[HSE06 hybrid DFT] PdAlTe4 [C2/m], (001) plane strained biaxially by -2.4%: theoretical bandgap = 0.00 eV
[B1WC] SnSi3 [P3m1], (0001) plane strained biaxially by -0.75%: theoretical bandgap = 0.60 eV
[PBE0] CaSiAs2 [I-42d]: theoretical bandgap = 2.22 eV
[HISS] chalcopyrite ZnSiN2, (110) plane strained biaxially by +2%: theoretical bandgap = 5.30 eV
[DFT-LDA] Li2TiF6 [P-31m]: theoretical bandgap = 4.62 eV
[optB88-vdW] ZrScAg8 [P4/m]: theoretical bandgap = 0.00 eV
[HISS] LaAg2Al2 [I4/mmm], lattice parameters set to LaAg2Sn2 values: theoretical bandgap = 0.00 eV
[HISS] Mg4SSe2Te [Pmm2]: theoretical bandgap = 3.02 eV